At the OFR2 level, NbMo3Ru4 (P-6m2) shows a mean density of states in a window of roughly ±0.2 eV centred on EF of 0.968 states/eV per atom.
According to LDA, TiCo2ZnGe2 (P-3m1) has a mean density of states in a window of roughly ±0.2 eV centred on EF of 0.690 states/eV per atom.
At the HSE06 level, Ta2Pb (I4/mmm) (-2.4% (110) biaxial strain) shows a mean density of states in a window of roughly ±0.2 eV centred on EF of 0.274 states/eV per atom, an avg. Fermi velocity vF of 6.254 10⁵ m/s, a strain energy of 25.75 meV/atom and an average in-plane stress (σxx + σyy)/2 (tensile > 0) of -9.418 GPa.
According to HSE06, W4Ag (I4/m) (remark: doubtful: the average over energy may be far from the value at the Fermi level itself, and can even change the other way) has a mean density of states in a window of roughly ±0.2 eV centred on EF of 0.554 states/eV per atom.
At the HSE06 level, RuPt2Au (P4/mmm) shows a mean density of states in a window of roughly ±0.2 eV centred on EF of 0.730 states/eV per atom and an avg. Fermi velocity vF of 4.802 10⁵ m/s.
According to PBEsol, MgHf3C4 (Pm-3m) has a mean density of states in a window of roughly ±0.2 eV centred on EF of 0.594 states/eV per atom, a G_VRH of 116.6 GPa, an aggregate Young's modulus Y (VRH) of 294.6 GPa, an elastic stiffness constant C11 of 423.4 GPa, an elastic stiffness constant C12 of 99.80 GPa and an elastic stiffness constant C44 of 93.39 GPa.
At the PBEsol level, Mg2In (Pmmn) shows a mean density of states in a window of roughly ±0.2 eV centred on EF of 0.368 states/eV per atom, an isotropically averaged Drude plasma energy of 6.681 eV and a direction-averaged ρλ of 12.78 10⁻¹⁶ Ω m².
At the HSE06 level, AuAs (I4/mmm) shows a mean density of states in a window of roughly ±0.2 eV centred on EF of 0.282 states/eV per atom and an avg. Fermi velocity vF of 12.51 10⁵ m/s.
According to r2SCAN-L, TiCuAl3 (P3m1) has a mean density of states in a window of roughly ±0.2 eV centred on EF of 0.590 states/eV per atom.
According to r2SCAN+SOC, CaOs2Al3 (P4/mmm) has a mean density of states in a window of roughly ±0.2 eV centred on EF of 0.646 states/eV per atom.
According to PBEsol, Ni6Ge2Si (P-6) has a mean density of states in a window of roughly ±0.2 eV centred on EF of 0.372 states/eV per atom, a G_VRH of 70.61 GPa, an aggregate Young's modulus Y (VRH) of 189.5 GPa, an elastic stiffness constant C11 of 324.8 GPa, an elastic stiffness constant C12 of 167.0 GPa and an elastic stiffness constant C13 of 170.8 GPa.
At the r2SCAN level, Cu2Ge2STe3 (R3m) (remark: doubtful) shows a mean density of states in a window of roughly ±0.2 eV centred on EF of 0.506 states/eV per atom.